wurtzite GaN, (Mn$_\text{Ga}$ + H$_\text{i}$) complex, most favourable atomic arrangement for each defect charge by DFT-r2SCAN (remark: not checked against measurements) -> donor level (0/+) above E$_v$ 0.95 eV, rate of change with pressure of E$_T$ − E$_V$ for the (+1/0) level 9 meV/GPa, pressure derivative of the (+1/0) level depth below the conduction-band minimum 27 meV/GPa
monoclinic HfO$_2$ (P2$_1$/c), (Sc$_\text{Hf}$ + Li$_\text{i}$) complex, most favourable atomic arrangement for each defect charge by DFT-HSE06 (remark: not checked against measurements) -> donor level (0/+) above E$_v$ 0.33 eV, rate of change with pressure of E$_T$ − E$_V$ for the (+1/0) level -1 meV/GPa, pressure derivative of the (+1/0) level depth below the conduction-band minimum 1 meV/GPa
MgZn$_7$Se$_8$ (F-43m), Mo$_\text{i}$ center, atomically ordered alloy by DD-RSH-CAM (remark: a lower state may be missing; less sure for a partly filled d or f shell; this method missed its lab check) -> triple donor level (2+/3+) above E$_v$ 1.06 eV, triple donor level (2+/3+) below E$_c$ 2.14 eV, double donor level (+/2+) above E$_v$ 1.82 eV, double donor level (+/2+) below E$_c$ 1.38 eV, donor level (0/+) above E$_v$ 2.71 eV, donor level (0/+) below E$_c$ 0.49 eV
bixbyite Y$_2$O$_3$, Ni$_\text{i}$ center by r2SCAN with HSE06 band edges (remark: a lower state may be missing; less sure for a partly filled d or f shell; the carriers may be the host's own; a charge may not be stable; the host's gap may be too narrow) -> triple donor level (2+/3+) above E$_v$ 0.61 eV, triple donor level (2+/3+) below E$_c$ 5.04 eV, acceptor level (−/0) above E$_v$ 5.25 eV, acceptor level (−/0) below E$_c$ 0.41 eV
c-In$_2$O$_3$, (Ti$_\text{In}$ + Vac$_\text{In}$) complex, at In sites with 6 O neighbors (average 2.18 Å) and 6 O neighbors (average 2.19 Å), spin moment 1 μB in the -1 charge state and 0 μB in the -2 charge state, with the -1 charge state in a metastable structure by DFT-HSE06 (remark: one charge is never the lowest (negative U)) -> double acceptor level (2−/−) above E$_v$ 1.46 eV, double acceptor level (2−/−) below E$_c$ 1.14 eV
P_O in free-standing monolayer BiOCl by r2SCAN+rVV10 (remark: one charge is never the lowest in HSE06 (negative U); such values missed their lab check) -> donor level (0/+) above E$_v$ 2.55 eV, donor level (0/+) below E$_c$ 0.64 eV, (+1/0) charge transition level relative to the vacuum level -5.16 eV, acceptor level (−/0) above E$_v$ 1.23 eV, acceptor level (−/0) below E$_c$ 1.96 eV, (0/-1) charge transition level relative to the vacuum level -6.48 eV
4H-SiC, vanadium atom occupying a Si lattice site adjacent to a vacant Si site, most favourable atomic arrangement for each defect charge by DFT-r2SCAN (remark: the spin is unsure; not checked against measurements) -> triple acceptor level (3−/2−) above E$_v$ 2.45 eV, rate of change with pressure of E$_T$ − E$_V$ for the (-2/-3) level 14 meV/GPa, pressure derivative of the (-2/-3) level depth below the conduction-band minimum -12 meV/GPa
α-quartz GeO$_2$, Hf$_\text{Ge}$ center, N↑ − N↓ equivalent to 1 μB at q = +1 and 0 μB at q = 0 by DFT-HSE06 -> donor level (0/+) above E$_v$ 0.21 eV, donor level (0/+) below E$_c$ 5.37 eV